substitutional La_Hf defect at the (010) 180° domain wall of Pca2_1 Hf$_{0.5}$Zr$_{0.5}$O$_{2}$, tetragonal pattern preserved, polar layers aligned, layered cation order alternating along c, ε = +1% biaxial ⊥ polar axis, q = -1, site (0, 0, 0) in the non-polar parent cell, 53 Å² of wall per defect, O kept within its cation tetrahedron during wall motion
functional: LDA on r2SCAN+rVV10 geometries
remark: not checked against measurements; uncorrected for its images' field, which can attract the wall; may be far too low, as this method favours a form midway through the step
domain-wall step barrier through the defect, easier direction: 0.013 eV
harder-direction activation barrier for a domain-wall step across the defect: 0.354 eV

substitutional Nb on the Ti site at the 180° domain wall lying in the (100) plane of tetragonal BaTiO$_{3}$, pseudomorphic to SrTiO$_{3}$, q = +1, defect coordinates (0.5, 0.5, 0.5) referred to the non-polar parent structure, defect coverage of one per 65 Å² of wall, planar wall displacement
functional: r2SCAN on r2SCAN+rVV10 geometries
remark: not checked against measurements; uncorrected for its images' field, which can attract the wall
domain-wall step barrier through the defect, easier direction: 0.258 eV
harder-direction activation barrier for a domain-wall step across the defect: 0.258 eV

Mg in place of Ti at the 180° domain wall on (100) in tetragonal BaTiO3, with a and b clamped to SrTiO3, charge -2, defect at (0.5, 0.5, 0.5) of the non-polar parent's cell, one defect per 65 Å² of wall, wall moving held flat
functional: LDA on r2SCAN+rVV10 geometries
remark: not checked against measurements; the defect partly reverses its neighbours; uncorrected for its images' field, which can attract the wall; may not be converged with the cell's length
domain-wall step barrier through the defect, easier direction: 0.148 eV
harder-direction activation barrier for a domain-wall step across the defect: 0.148 eV
maximum cumulative energy rise as the domain wall passes the defect, easier direction: 0.414 eV
overall energy barrier for the domain wall to pass the defect, harder direction: 0.415 eV